Compound, System, Functional, Remark, Vacuum-level shift upon adsorption (vs. the adsorbate-free surface) [eV]
"Si0.5Ge0.5(100) with every Si–Ge dimer saturated by OH (on Si) and H (on Ge), adjacent dimers in a row oppositely oriented", "adsorbed product of the step O-H* + Ti(NMe2)4 → O-Ti(NMe2)3* + HNMe2, 0.82 nm⁻² coverage", r2SCAN on r2SCAN+rVV10 geometries, one random arrangement of the alloy; the product may have lower forms, -0.29
amorphous HfO2 with 6.7 OH groups/nm², "reacted SiBr4 (split into Br3Si (on O) and Br (on Hf)), 0.84 nm⁻² coverage", r2SCAN on r2SCAN+rVV10 geometries, "one small patch, and a learned potential made the glass; other products may be lower", 1.10